DFT results

1. 4H-SiC:N (P63mc, [N] = 3.0×10²¹ cm⁻³, 6.25% of Si sites), periodic neutral impurity centers of C_1h symmetry, pseudo-cubic site with a first shell of 4 C, pristine r2SCAN lattice vectors, non-SOC calculation: r2SCAN (remark: not checked against measurements; another form is close in energy, and other methods may prefer it; the valence band edge is ill-defined) theoretical mean energy of the minority-spin N p level in the gap (above the valence band edge) 1.73 eV, theoretical bottom of the minority-spin N p level in the gap (above the valence band edge) 1.33 eV, theoretical top of the minority-spin N p level in the gap (above the valence band edge) 2.15 eV, filling of the minority-spin N p level in the gap 0.0 %, share on N of the minority-spin N p level in the gap 40 %
2. 4H-SiC (P63mc) at a substitutional N doping level of 7.6×10²⁰/cm³ (1.56% of Si lattice sites), periodic neutral impurity centers of C_1h symmetry, pseudo-cubic site with a first shell of 4 C, pristine r2SCAN lattice vectors, non-SOC calculation: TASK on r2SCAN geometries (remark: not checked against measurements; another form is close in energy, and other methods may prefer it) theoretical mean energy of the minority-spin N p level in the gap (above the valence band edge) 2.09 eV, theoretical bottom of the minority-spin N p level in the gap (above the valence band edge) 1.85 eV, theoretical top of the minority-spin N p level in the gap (above the valence band edge) 2.20 eV, filling of the minority-spin N p level in the gap 0.0 %, share on N of the minority-spin N p level in the gap 28 %